{"formula": "tetragonal PtLaSi3", "sg": "I4mm", "xc": "DFT-r2SCAN", "Fermi velocity v_F [10⁵ m/s]": 7.51}
{"formula": "hexagonal AlPtTh", "sg": "P-62m", "xc": "DFT-r2SCAN", "Fermi velocity v_F [10⁵ m/s]": 4.39}
{"formula": "orthorhombic Ga8Rh3Y3", "sg": "Immm", "xc": "DFT-r2SCAN", "Fermi velocity v_F [10⁵ m/s]": 3.48}
{"formula": "rhombohedral Pd6La4Ca5", "sg": "R3", "xc": "DFT-r2SCAN", "Fermi velocity v_F [10⁵ m/s]": 1.98}